Computed values

Crystal  Symmetry  System  Functional  Result
niobium diselenide  -  freestanding sheet, biaxial strain ε∥ = -2.4%  DFT (PBEsol)  DOS near EF (about ±0.2 eV) 0.877 states/eV per atom; strain energy 16.70 meV/atom; avg. in-plane σ2D (tension > 0) -3.259 N/m
Pd2SnSi (palladium tin silicide)  Pmn21, orthorhombic  -  DFT (r2SCAN)  DOS near EF (about ±0.2 eV) 0.228 states/eV per atom
WNbSe4  P-6m2  -  optB88-vdW  DOS near EF (about ±0.2 eV) 0.498 states/eV per atom
PtSnWSe6  P3m1  -  rev-vdW-DF2  DOS near EF (about ±0.2 eV) 0.204 states/eV per atom